Simulation summary

A Si_{In} center in CsCl-type RhIn [No. 221] (12.5% Si) was studied in r2SCAN, where its lattice parameter along the a axis equals 3.177 angstrom, its average distance from the dopant site to its 8 nearest neighbors equals 2.625 angstrom and its atomic volume change ΔΩ/Ω0 equals -2.546 %.
An In_{Nb} center in cerium niobate (CeNbO4) [No. 15] (1 in 4) was studied in PBEsol, where its lattice parameter along the a axis equals 7.133 angstrom, its b equals 11.14 angstrom, its cell length c equals 5.168 angstrom, its average distance from the dopant site to its 4 nearest neighbors equals 2.094 angstrom and its atomic volume change ΔΩ/Ω0 equals -0.200 %.
Within PBEsol, AuBe5-type UNi5 is found to have a lattice parameter along the a axis of 6.672 angstrom. As measured, UNi5 (F-43m) has a = 6.783 Å (PdBe5 type).
Within PBEsol, Al substituting for Sn (site 1 of 3) in Bi2Sn3As6 [Cm] (1 in 9) is found to have a lattice parameter along the a axis of 7.139 angstrom, a b of 4.098 angstrom, a cell length c of 18.40 angstrom, an average distance from the dopant site to its 6 nearest neighbors of 2.729 angstrom and an atomic volume change ΔΩ/Ω0 of -1.001 %.
B-type scandia was studied in HSE06, where its lattice parameter along the a axis equals 13.23 angstrom, its b equals 3.189 angstrom and its cell length c equals 7.982 angstrom.
A Ga_{Ti} center in ilmenite nickel(II) titanate [No. 148] (1 in 8) was studied in r2SCAN (remark: not the ground state), where its lattice parameter along the a axis equals 5.014 angstrom, its cell length c equals 13.67 angstrom, its average distance from the dopant site to its 6 nearest neighbors equals 2.024 angstrom and its atomic volume change ΔΩ/Ω0 equals -0.815 %.
Within r2SCAN, I substituting for Te (next to 2 Cd, 1 Hg and 1 Zn) in Cd2HgZnTe4 [Pmm2] (1 in 16) is found to have a lattice parameter along the a axis of 4.555 angstrom, a b of 9.236 angstrom, a cell length c of 6.492 angstrom, an average distance from the dopant site to its 4 nearest neighbors of 3.102 angstrom and an atomic volume change ΔΩ/Ω0 of 1.939 %.
Within r²SCAN+rVV10, Pb substituting for Tl in Tl2ZrBr6 [R-3] (1 in 8) is found to have a lattice parameter along the a axis of 7.426 angstrom, a cell length c of 18.00 angstrom, an average distance from the dopant site to its 9 nearest neighbors of 3.477 angstrom and an atomic volume change ΔΩ/Ω0 of 0.328 %.
Within r²SCAN+D3(BJ), Ga2SeS [No. 8] is found to have a lattice parameter along the a axis of 19.04 angstrom, a b of 3.668 angstrom, a cell length c of 8.210 angstrom, a mass density of 4.501 g/cm^3, an average nearest-neighbor distance of 2.369 angstrom and a conventional unit cell angle β of 104.8 deg.
Within r2SCAN, a Sr_{In} center in phi-AgIn2 (1 in 16) (remark: doubtful: the k-mesh, or the interpolation on it, may be too coarse) is found to have a lattice parameter along the a axis of 6.900 angstrom and a cell length c of 5.801 angstrom.
Rh substituting for In in InGaZnO4 [R3m] (1 in 4) was studied in r2SCAN, where its lattice parameter along the a axis equals 3.296 angstrom, its cell length c equals 25.70 angstrom, its average distance from the dopant site to its 6 nearest neighbors equals 2.084 angstrom and its atomic volume change ΔΩ/Ω0 equals -1.791 %.
Within r2SCAN, a Zr_{Hf} center in ScHfPd4Ga2 [No. 187] (1 in 4) is found to have a lattice parameter along the a axis of 4.273 angstrom, a cell length c of 8.561 angstrom, an average distance from the dopant site to its 8 nearest neighbors of 2.843 angstrom and an atomic volume change ΔΩ/Ω0 of 0.185 %.
Within r2SCAN, Zn substituting for Cu in TaCuAl6 [P4/mmm] (1 in 4) is found to have a lattice parameter along the a axis of 3.889 angstrom, a cell length c of 8.125 angstrom, an average distance from the dopant site to its 12 nearest neighbors of 2.786 angstrom and an atomic volume change ΔΩ/Ω0 of 0.938 %.
Within r2SCAN, an Al_{In} center (4-fold site) in In3S4 [No. 141] (1 in 12) is found to have a lattice parameter along the a axis of 7.665 angstrom, a cell length c of 11.36 angstrom, an average distance from the dopant site to its 4 nearest neighbors of 2.288 angstrom and an atomic volume change ΔΩ/Ω0 of -0.989 %.
Ta4WC2N3 [No. 156] was studied in r2SCAN, where its lattice parameter along the a axis equals 2.953 angstrom and its cell length c equals 14.37 angstrom.
Ag substituting for Rh in Y3IrRhPtZn3 [P3] (1 in 6) was studied in r2SCAN, where its lattice parameter along the a axis equals 7.204 angstrom, its cell length c equals 3.840 angstrom, its average distance from the dopant site to its 9 nearest neighbors equals 2.799 angstrom and its atomic volume change ΔΩ/Ω0 equals 0.517 %.
Within HSE06, a Te_{Ga} center in chalcopyrite AGSe [No. 122] (10% Te) is found to have a lattice parameter along the a axis of 6.023 angstrom, a cell length c of 11.30 angstrom, an average distance from the dopant site to its 4 nearest neighbors of 2.801 angstrom and an atomic volume change ΔΩ/Ω0 of 1.980 %.
Within PBEsol, Cd substituting for Ag in Co7Ag [P1] (1 in 4) is found to have a lattice parameter along the a axis of 2.527 angstrom, a b of 4.369 angstrom, a cell length c of 8.525 angstrom, an average distance from the dopant site to its 12 nearest neighbors of 2.577 angstrom and an atomic volume change ΔΩ/Ω0 of 0.455 %.
TiAgIn [No. 12] was studied in r2SCAN, where its lattice parameter along the a axis equals 15.24 angstrom, its b equals 2.979 angstrom, its cell length c equals 5.218 angstrom, its mass density equals 7.987 g/cm^3, its average nearest-neighbor distance equals 2.847 angstrom and its conventional unit cell angle β equals 108.2 deg.
Within r2SCAN, Na substituting for Sc in Sc6WO12 [R-3] (8.33% Na) is found to have a lattice parameter along the a axis of 9.288 angstrom, a cell length c of 8.796 angstrom, an average distance from the dopant site to its 6 nearest neighbors of 2.310 angstrom and an atomic volume change ΔΩ/Ω0 of 0.685 %.
InAl2NP2 [No. 44] was studied in r2SCAN, where its lattice parameter along the a axis equals 3.771 angstrom, its b equals 11.07 angstrom and its cell length c equals 5.258 angstrom.
Within r2SCAN, Sb substituting for Zn in chalcopyrite ZnSiAs2 [I-42d] (1 in 16) is found to have a lattice parameter along the a axis of 5.669 angstrom, a cell length c of 10.85 angstrom, an average distance from the dopant site to its 4 nearest neighbors of 2.756 angstrom and an atomic volume change ΔΩ/Ω0 of 1.522 %.
Ta2NbW5 [I4/mmm] was studied in r2SCAN, where its lattice parameter along the a axis equals 4.539 angstrom, its cell length c equals 12.85 angstrom, its mass density equals 17.24 g/cm^3, its average nearest-neighbor distance equals 2.774 angstrom and its shortest nearest-neighbor distance equals 2.768 angstrom.
An Y_{Hf} center in cubic hafnium(IV) nitride (1 in 12) was studied in r2SCAN, where its lattice parameter along the a axis equals 6.742 angstrom, its average distance from the dopant site to its 8 nearest neighbors equals 2.411 angstrom and its atomic volume change ΔΩ/Ω0 equals 1.593 %.